Computed values

At the LDA on r2SCAN+rVV10 geometries level, ferroelectric orthorhombic (Pca2_1) ZrO2(001) sandwiched between NiAl(110) electrodes under short-circuit conditions (8-cation-layer monodomain film, abrupt interfaces, CsCl-type NiAl electrodes strained to match, cubic fluorite as the polarization reference) (remark: the same calculation in HSE06 missed its lab check; the electrode is strained by up to 7.8%; an electrode reconstructed) shows an n-type SBH (polarization away from the interface) of 1.15 eV, an electron Schottky barrier height with polarization pointing toward the interface of 0.82 eV, an EF − EV at the interface that the polarisation points away from of 2.67 eV and a Φp (P pointing toward the interface) of 3.00 eV.
At the LDA on r2SCAN+rVV10 geometries level, a short-circuited Al(111)/wurtzite Al0.67Sc0.33N(0001)/Al(111) capacitor (8 cation planes thick, ordered alloy with zigzag chains of the rarer cation, fcc Al strained to fit the film, abrupt single-domain model, with 2/3 N added for each outermost cation at its top interface, polarized toward the top interface) (remark: the same calculation in HSE06 missed its lab check; an electrode reconstructed) shows an n-type SBH (polarization away from the interface) of 0.66 eV, an electron Schottky barrier height with polarization pointing toward the interface of 0.66 eV, an EF − EV at the interface that the polarisation points away from of 2.16 eV and a Φp (P pointing toward the interface) of 2.16 eV.
According to PBEsol on r2SCAN+rVV10 geometries, a wurtzite-type Al0.67Sc0.33N(0001) capacitor with Ti-terminated TiN(111) electrodes at zero bias (tFE = 6 cation layers, ordered alloy (minority-cation zigzag chains), B1-TiN strained to match the FE, single domain, abrupt electrode/FE interfaces) (remark: the same calculation in HSE06 missed its lab check; the electrode is strained by up to 5.6%; the film is so thin that its interfaces distort its middle; a band edge may be pinned at the Fermi level) has an n-type SBH (polarization away from the interface) of 0.23 eV, an electron Schottky barrier height with polarization pointing toward the interface of 1.50 eV, an EF − EV at the interface that the polarisation points away from of 2.53 eV and a Φp (P pointing toward the interface) of 1.27 eV.
According to PBEsol on r2SCAN+rVV10 geometries, a short-circuited W(110)/ZrO2(100)/W(110) capacitor with a tetragonal (P42/nmc) film (8 cation planes thick, clamped to the polar phase's lattice, pseudocubic indices, fourfold axis in the plane along the polar phase's long axis, bcc W strained to fit the film, abrupt single-domain model) (remark: the same calculation in HSE06 missed its lab check) has a conduction band offset from the electrode Fermi level, mean of both interfaces of 0.70 eV and a hole barrier height averaged over both interfaces of 3.35 eV.
At the PBEsol on r2SCAN+rVV10 geometries level, a shorted capacitor of polar (Pca21) Hf0.5Zr0.5O2 (001) between W(110) electrodes (8 cation planes thick, ordered alloy, bcc W strained to fit the film, abrupt single-domain model, polarization counted from cubic fluorite) (remark: the same calculation in HSE06 missed its lab check) shows an n-type SBH (polarization away from the interface) of 1.38 eV, an electron Schottky barrier height with polarization pointing toward the interface of 1.61 eV, an EF − EV at the interface that the polarisation points away from of 2.67 eV and a Φp (P pointing toward the interface) of 2.44 eV.
At the LDA on r2SCAN+rVV10 geometries level, a shorted capacitor of polar (Pca21) Hf0.5Zr0.5O2 (001) between Mo(110) electrodes (8 cation planes thick, ordered alloy, bcc Mo strained to fit the film, single domain, polarization counted from cubic fluorite, with Si in place of all the outermost cations at its top interface, polarized toward the top interface) (remark: the same calculation in HSE06 missed its lab check; an interface reacted) shows an n-type SBH (polarization away from the interface) of 1.23 eV, an electron Schottky barrier height with polarization pointing toward the interface of 0.61 eV, an EF − EV at the interface that the polarisation points away from of 2.74 eV and a Φp (P pointing toward the interface) of 3.36 eV.
At the PBEsol on r2SCAN+rVV10 geometries level, a short-circuited Ru(0001)/Hf0.5Zr0.5O2(111)/Ru(0001) capacitor with a polar Pca2_1 film (6 cation planes thick, ordered alloy, hcp Ru strained to fit the film, abrupt single-domain model, polarization counted from cubic fluorite, with 1/2 O added and 1/2 H added for each outermost cation at its top interface, polarized toward the top interface) (remark: the same calculation in HSE06 missed its lab check; the film became distorted at an interface) shows an n-type SBH (polarization away from the interface) of 1.71 eV, an electron Schottky barrier height with polarization pointing toward the interface of 2.28 eV, an EF − EV at the interface that the polarisation points away from of 2.37 eV and a Φp (P pointing toward the interface) of 1.80 eV.
At the PBEsol in Quantum ESPRESSO on r2SCAN+rVV10 geometries level, a wurtzite-type GaN(0001) capacitor with N-terminated TiN(111) electrodes at zero bias (8-cation-layer monodomain film, abrupt interfaces, NaCl-type TiN strained to match) (remark: the same calculation in HSE06 missed its lab check; the electrode is strained by up to 6.6%; an electrode reconstructed; sensitive to the k-mesh; in GaN, electron barriers came out too high and hole barriers too low) shows an n-type SBH (polarization away from the interface) of 0.91 eV, an electron Schottky barrier height with polarization pointing toward the interface of 0.81 eV, an EF − EV at the interface that the polarisation points away from of 1.04 eV and a Φp (P pointing toward the interface) of 1.15 eV.
According to PBEsol on r2SCAN+rVV10 geometries, a shorted capacitor of tetragonal (P4mm) PbTiO3 (001) between Pt(001) electrodes (21 cation planes thick, ending in TiO2, fcc Pt strained to fit the film, abrupt single-domain model) (remark: the same calculation in HSE06 missed its lab check; a band edge may be pinned at the Fermi level) has an n-type SBH (polarization away from the interface) of 0.70 eV, an electron Schottky barrier height with polarization pointing toward the interface of 0.25 eV, an EF − EV at the interface that the polarisation points away from of 0.99 eV and a Φp (P pointing toward the interface) of 1.44 eV.
At the RPBE on r2SCAN+rVV10 geometries level, a (0001) slab of AlN in the wurtzite structure between the LaO faces of shorted LaNiO3(001) electrodes (8-cation-layer film, LaNiO3 (cubic perovskite) strained to the film lattice, abrupt monodomain model) (remark: the same calculation in HSE06 missed its lab check; an electrode reconstructed; a band edge is near the Fermi level in r2SCAN+rVV10, so carriers may spill into the film) shows an n-type SBH (polarization away from the interface) of 4.08 eV, an electron Schottky barrier height with polarization pointing toward the interface of -0.05 eV, an EF − EV at the interface that the polarisation points away from of 0.10 eV and a Φp (P pointing toward the interface) of 4.23 eV.
At the LDA on r2SCAN+rVV10 geometries level, an orthorhombic (Pca2_1) Hf0.5Zr0.5O2(001) ferroelectric capacitor with Zr-terminated ZrN(111) electrodes at zero bias (tFE = 8 cation layers, ordered cations, B1-ZrN strained to the FE lattice, abrupt monodomain model, P vs. cubic fluorite) (remark: the same calculation in HSE06 missed its lab check; the electrode is strained by up to 6.7%; a band edge is near the Fermi level in r2SCAN+rVV10, so carriers may spill into the film) shows an n-type SBH (polarization away from the interface) of 0.69 eV, an electron Schottky barrier height with polarization pointing toward the interface of 0.19 eV, an EF − EV at the interface that the polarisation points away from of 3.27 eV and a Φp (P pointing toward the interface) of 3.77 eV.
At the TASK on r2SCAN+rVV10 geometries level, a tetragonal PbTiO3(001) film (space group P4mm) between two short-circuited SrO-terminated SrRuO3(001) electrodes (13 cation planes thick, ending in TiO2, cubic perovskite SrRuO3 strained to fit the film, abrupt single-domain model, polarity named as it started) (remark: the same calculation in HSE06 missed its lab check; the film lost most of its polarization as it relaxed; sensitive to spin) shows an n-type SBH (polarization away from the interface) of 1.22 eV, an electron Schottky barrier height with polarization pointing toward the interface of 0.63 eV, an EF − EV at the interface that the polarisation points away from of 1.15 eV and a Φp (P pointing toward the interface) of 1.74 eV.
At the HSE06 band edges on the r2SCAN+rVV10 line-up level, a short-circuited Al(110)/Hf0.5Zr0.5O2(001)/Al(110) capacitor with a polar Pca2_1 film (tFE = 8 cation layers, ordered alloy, Al (FCC) strained to match the FE, single domain, abrupt metal/FE interfaces, P = 0 for cubic fluorite) (remark: this method missed its lab check; the electrode is strained by up to 6.9%; an electrode reconstructed) shows an n-type SBH (polarization away from the interface) of 1.43 eV, an electron Schottky barrier height with polarization pointing toward the interface of 1.73 eV, an EF − EV at the interface that the polarisation points away from of 4.35 eV and a Φp (P pointing toward the interface) of 4.05 eV.
At the PBEsol on r2SCAN+rVV10 geometries level, a slab of hexagonal wurtzite AlN(0001) in contact on both sides with the Ti-terminated surface of short-circuited TiB2(0001) electrodes (monodomain ferroelectric 8 cation layers thick, AlB2-type TiB2 constrained to its in-plane lattice, abrupt interfaces) (remark: the same calculation in HSE06 missed its lab check) shows an n-type SBH (polarization away from the interface) of 0.37 eV, an electron Schottky barrier height with polarization pointing toward the interface of 2.24 eV, an EF − EV at the interface that the polarisation points away from of 3.90 eV and a Φp (P pointing toward the interface) of 2.03 eV.
At the LDA on r2SCAN+rVV10 geometries level, a shorted capacitor of wurtzite GaN (0001) between Si-ended CoSi2(111) electrodes (8 cation planes thick, fluorite-type CoSi2 strained to fit the film, abrupt single-domain model) (remark: the same calculation in HSE06 missed its lab check; an electrode reconstructed; a band edge is near the Fermi level in r2SCAN+rVV10, so carriers may spill into the film; in GaN, electron barriers came out too high and hole barriers too low) shows an n-type SBH (polarization away from the interface) of 0.07 eV, an electron Schottky barrier height with polarization pointing toward the interface of 0.89 eV, an EF − EV at the interface that the polarisation points away from of 1.88 eV and a Φp (P pointing toward the interface) of 1.06 eV.
At the PBEsol on r2SCAN+rVV10 geometries level, a shorted capacitor of wurtzite AlN (0001) between Pt(111) electrodes (12 cation planes thick, fcc Pt strained to fit the film, abrupt single-domain model) (remark: the same calculation in HSE06 missed its lab check; an electrode reconstructed) shows an n-type SBH (polarization away from the interface) of 2.97 eV, an electron Schottky barrier height with polarization pointing toward the interface of 2.91 eV, an EF − EV at the interface that the polarisation points away from of 1.25 eV and a Φp (P pointing toward the interface) of 1.31 eV.